v2-sregTM run on orthorhombic Ni2W [Immm], (110) surface plane, 10.6 Å film finished: vacuum work function = 5.1 eV
DFT-HSE06 run on AuBaGe, (11-20)-oriented film, about 9 Å thick (on the ordered crystal's own axes), with Ca for the outermost Ba finished: near-Fermi-level density of states (DOS, window half-width ≈ 0.2 eV) = 0.677 states/eV per atom
DFT-r2SCAN run on Cr5B2Ge [I4/mcm], neutral B vacancy, 32-atom cell finished: mean radial displacement of the defect's first coordination shell (positive outward) = -0.040 Å, maximum host-atom displacement Δr_max = 0.105 Å
DFT-r2SCAN run on tetragonal WBaO4, Ge dopant on a W site (Ge_W), 25% Ge finished: cell parameter a = 5.633 Å, lattice constant c = 12.70 Å, average distance from the dopant site to its 4 nearest neighbors = 1.757 Å, change in cell volume per atom = -0.273 %